At the PBE+D3(BJ) level, an ultrathin sheet of vanadium tin selenide VSnSe4 (space group P2/m, no. 10) (2L) shows an E_vac − EF of 5.42 eV.